Computed values

## O1 Pt1 Sn1 (space group #4)
r²SCAN+rVV10 results
formation energy per atom: -1.13 eV atom⁻¹

## (0001)-oriented Cu1 Ni1 O3 surface (space group #148)
r²SCAN results
vacuum work function: 6.01 eV

## (100)-oriented Ag1 Ga1 S2 surface (space group #14)
r²SCAN results
VBM depth below vacuum: 5.18 eV

## Co1 Ga1 Nb1 O6 (space group #19)
r²SCAN+U results
formation energy per atom: -1.93 eV atom⁻¹

## (NH4)5KTa6Cl20 (space group Cm)
r²SCAN results
bulk elastic modulus: 11 GPa

## (001)-oriented N2 S1 Se2 Y4 surface (space group #12)
r²SCAN results
surface formation energy: 0.90 J m⁻²

## Mo1 O7 Si2 (space group #24)
r²SCAN+rVV10 results
formation energy per atom: -2.60 eV atom⁻¹

## SrLaMnRhO6 (space group R3), couplings: orders-hse06, transition: Curie, tesla: 5
HSE06 fit to orders, Monte Carlo results
Curie temperature T<sub>C</sub> from exchange parameters fitted to HSE06 energies of magnetic configurations: 87 K

## Ba3WAs4 (space group P-421c)
r²SCAN results
calculated E<sub>g</sub> (direct): 0.61 eV

## B2 Fe2 Ir1 Mn1 (space group #109)
r²SCAN results
theoretical density: 10.43 g cm⁻³
decomposition energy ΔE<sub>d</sub> (compound minus competing phases): 102 meV per atom
crystal binding energy relative to isolated atoms: 5.59 eV atom⁻¹
N(E<sub>F</sub>): 0.62 per eV per atom

## Ac1 Cu2 La1 O6 (space group #155)
r²SCAN+U results
largest local moment: 0.78 μ_B
saturation magnetization: 0.00 T
energy gain of the FM state over the most stable alternative spin configuration: -156 meV per magnetic atom

## ScRhB (space group P-62m)
r²SCAN results
formation energy per atom: -0.84 eV atom⁻¹

## Ga1 Mn2 Si1 (space group #123)
r²SCAN results
formation energy per atom: -0.21 eV atom⁻¹

## B2 Co2 O3 Se3 (space group #165)
r²SCAN+rVV10 results
V/N: 15.6 A^3/atom

## In2 Mg1 N4 Sr2 (space group #14)
r²SCAN results
theoretical density: 5.47 g cm⁻³
decomposition energy ΔE<sub>d</sub> (compound minus competing phases): 65 meV per atom
crystal binding energy relative to isolated atoms: 3.81 eV atom⁻¹

## (102)-oriented Al1 Cu1 Hg2 S4 surface (space group #82)
r²SCAN results
surface formation energy: 0.44 J m⁻²

## Ag1 O3 Sb1 (space group #12)
r²SCAN results
bulk elastic modulus: 99 GPa

## WGaSi (space group Fdd2)
r²SCAN results
V/N: 14.2 A^3/atom

## Nd1 Ni2 O6 Sb1 (space group #2)
r²SCAN+U+rVV10 results
remark: 4f moments left out
largest local moment: 1.68 μ_B
saturation magnetization: 0.00 T
energy gain of the FM state over the most stable alternative spin configuration: -19 meV per magnetic atom

## RbPbI3 (space group Pnma)
r²SCAN+rVV10 results
calculated bandgap: 2.17 eV

## Mo3 N4 P1 (space group #8)
r²SCAN+rVV10 results
magnetic moment per atom: 0.00 μB/atom

## Cu2 O7 Th2 (space group #227)
r²SCAN+U results
modulus of elasticity in shear: 71 GPa
modulus of elasticity in tension: 186 GPa

## Mn1 N5 Zr3 (space group #14)
r²SCAN results
formation energy per atom: -1.44 eV atom⁻¹

## ordered Sr<sub>1.5</sub>Ca<sub>0.5</sub>RuH<sub>6</sub> (space group #115)
r²SCAN results
magnetic moment per atom: 0.00 μB/atom